{"formula": "Zr6PdIn", "sg": "Pm-3", "xc": "HSE12", "bulk elastic modulus [GPa]": 111}
{"formula": "ordered SrHf0.5Zr0.5O3", "sg": "Cm", "xc": "PBEsol", "bulk elastic modulus [GPa]": 118}
{"formula": "Zr2NiZn", "sg": "P4/mmm", "xc": "PBEsol", "bulk elastic modulus [GPa]": 133}
{"formula": "ZnTl2Se4", "sg": "P-42m", "xc": "PET-OMAD-S (machine-learned potential)", "bulk elastic modulus [GPa]": 33}
{"formula": "B2Al4P3As3", "sg": "P3m1", "xc": "PET-OMAD-S (machine-learned potential)", "bulk elastic modulus [GPa]": 85}
{"formula": "Mg3TaNb2Pt6", "sg": "Cmmm", "xc": "PBEsol", "bulk elastic modulus [GPa]": 178}
{"formula": "Ag2HgSnSe2Te2", "sg": "Fmm2", "xc": "PET-OMat-S (machine-learned potential)", "bulk elastic modulus [GPa]": 39}
{"formula": "ordered SnZnSe1.5Te0.5", "sg": "C2", "xc": "MACE-MPA-0 (machine-learned potential)", "remark": "doubtful: it relaxed to a cell whose proportions differ from the given one's by over 8%", "bulk elastic modulus [GPa]": 19}